First-principles data

Formula  Symmetry  System  Functional  Net spin moment of the cell [μB]  Largest spin moment on one atom [μB]  Largest orbital moment on one atom, in size [μB]
alpha-PbO2-type GeO2  Pbcn  Ru substituting for Ge, 1 in 8  PBEsol+SOC  1.979  1.333  0.004